Simulation summary

formula, space group, system, functional, remark, result
CsLi3Ta3NbS12, R-3, -, r²SCAN, -, formation energy -1.1 eV per atom
RhCaF6, "R-3, no. 148", "Sb substitutional on Ca (Sb(Ca)), 1-in-4 replacement", r²SCAN, -, calculated widest gap near the Fermi level 1.514 eV; calculated gap between filled and empty levels 0.000 eV
CrLiBr4, -, "neutral Cr vacancy (V(Cr)) in a sheet, 36 atoms per supercell", r²SCAN, -, electron affinity 6.9 eV
TaZr2Ba3O9, "P-3m1, no. 164", "neutral Zr-on-Ba antisite (Zr(Ba)) (site 2 of 2), 30 atoms per supercell", r²SCAN, -, density of states within about 0.4 eV of the Fermi level 0.260 states/eV per atom
CdHg5S2Se2Te2, C2, -, Stillinger-Weber (force field), -, transverse speed of sound in a polycrystal 1.561 km/s; elastic Debye temperature 170.3 K
(001) Ga2Au8Sc surface, "C2/m, no. 12", 19.4-Å-thick slab, HSE06, -, work function 4.3 eV
Sc3SbSe2, "C2/c, no. 15", -, mBEEF, doubtful: the cell isn't fully relaxed, density of states within about 0.4 eV of the Fermi level 0.564 states/eV per atom
delta′-Ti2N, I41/amd, "Si substituting for Ti, 2.78% Si", TM, -, density of states within about 0.4 eV of the Fermi level 0.485 states/eV per atom